We ran DFT-r2SCAN on Co4SiP3(10-1) (space group Pm) (remark: on the Si side of (10−1), next to Co, P and Si) and found that its adsorption energy ΔE_ads of H2 dissociated into neighboring fragments, calculated with r2SCAN is -1.00 eV. We ran DFT-r2SCAN on SrMg2N2(01-11) (space group P-3m1) (remark: on (01−11), next to N and Sr) and found that its adsorption energy ΔE_ads of H2 dissociated into neighboring fragments, calculated with r2SCAN is -0.77 eV. We ran DFT-r2SCAN on VMnSn2Sb2(010) (space group F222) (remark: on the Sn side of (010), next to Mn and V) and found that its adsorption energy ΔE_ads of H2 dissociated into neighboring fragments, calculated with r2SCAN is -0.36 eV. When Ba4WO7(100) (space group C2/c) is calculated with DFT-r2SCAN (remark: on (100), next to Ba and O), the adsorption energy ΔE_ads of H2 dissociated into neighboring fragments, calculated with r2SCAN is -0.53 eV. When the (110) surface of PtCd4 (space group Im-3m) is calculated with DFT-r2SCAN (remark: on (110), next to Pt), the adsorption energy ΔE_ads of H2 dissociated into neighboring fragments, calculated with r2SCAN is -0.72 eV. We ran DFT-r2SCAN on YbPtInGa(112) (space group Pnma) (remark: on (112), next to Pt and Yb) and found that its adsorption energy ΔE_ads of H2 dissociated into neighboring fragments, calculated with r2SCAN is -0.65 eV. We ran DFT-r2SCAN on Hf4Cu3Bi(001) (space group I4/mmm) (remark: on (001), next to Bi) and found that its adsorption energy ΔE_ads of H2 dissociated into neighboring fragments, calculated with r2SCAN is 2.91 eV. When the (100) surface of orthorhombic CaZrO3 (space group Pnma) is calculated with DFT-r2SCAN (remark: on (100), nearest to O and Zr), the adsorption energy ΔE_ads of H2 dissociated into neighboring fragments, calculated with r2SCAN is -0.15 eV. When CsTa13GaBi4(001) (space group Pmmm) is calculated with DFT-r2SCAN (remark: on (001), next to Cs and Ta), the adsorption energy ΔE_ads of H2 dissociated into neighboring fragments, calculated with r2SCAN is 1.72 eV. When beta-PbO(100) is calculated with DFT-r2SCAN (remark: on (100), next to O and Pb), the adsorption energy ΔE_ads of H2 dissociated into neighboring fragments, calculated with r2SCAN is 1.30 eV. We ran DFT-r2SCAN on GaNb3O6(0001) (space group P63/mcm) (remark: on (0001), next to Ga) and found that its adsorption energy ΔE_ads of H2 dissociated into neighboring fragments, calculated with r2SCAN is 0.08 eV. We ran DFT-r2SCAN on BeZr4Ta2Br12(010) (space group P-1) (remark: on (010), next to Ta and Zr) and found that its adsorption energy ΔE_ads of H2 dissociated into neighboring fragments, calculated with r2SCAN is -0.67 eV.